| compound | symmetry | functional | result |
|---|---|---|---|
| Y4CoZn3 | P4/mmm | r2SCAN | heat of formation -0.32 eV atom⁻¹ |
| MgCu4Ge2 | R-3m | r2SCAN | heat of formation 0.00 eV atom⁻¹ |
| AgIn4Sn4 | I-42m | r2SCAN | heat of formation 0.08 eV atom⁻¹ |
| Eu2AlSbO7 | Imma | r2SCAN | average Eu Bader charge 2.07 e; average Al Bader charge 2.59 e; average Sb Bader charge 3.08 e; average O Bader charge -1.40 e |
| CaNH | Pnma | r2SCAN | m_e* 0.38 m₀ |
| Y4Sc | I4/mmm | r2SCAN | bulk elastic modulus 41 GPa |
| RbMo3Se3 | P6_3/m | r2SCAN | reflectivity for light of wavelength 450 nm 41 %; reflectivity for light of wavelength 550 nm 37 %; reflectivity for light of wavelength 633 nm 33 %; reflectivity for light of wavelength 650 nm 33 % |
| Zr9O2N4 | P-3c1 | r2SCAN | O-site V_zz -1.28 ×10²¹ V/m²; quadrupole asymmetry parameter for oxygen 0.00; modulus of the oxygen nuclear quadrupole coupling e²Qq/h 0.793 MHz; highest-frequency O NQR line 0.238 MHz |